We ran WC on tetragonal PbTiO3 (space group P4mm) (-1.2% uniaxial strain along [100]) and found that its computed energy gap is 1.78 eV. When rhombohedral magnesium thallium telluride (MgTl₂Te₄) (space group R3̄m) is calculated with LDA, the computed energy gap is 0.00 eV. We ran HSE06+D3(BJ) on rhombohedral Se₄O₉ (space group R3̄) and found that its computed energy gap is 2.79 eV. When triclinic ordered Si₀.₇₅Ge₀.₂₅O₂ (space group P1) is calculated with HSE06, the computed energy gap is 6.88 eV. We ran LDA on rhombohedral ordered Mg₀.₅Cd₀.₅O (space group R3m) and found that its computed energy gap is 0.70 eV. We ran GW (G0W0@r2SCAN) on rhombohedral palladium magnesium fluoride (PdMgF₆) (space group R3̄) and found that its computed energy gap is 5.52 eV. When InAl3AsSb3 (space group Cm) (+1% biaxial strain in the (001) plane) is calculated with HSE06, the computed energy gap is 0.99 eV. We ran HISS on tetragonal Li₃PS₄ (space group I4̄2m) and found that its computed energy gap is 4.54 eV.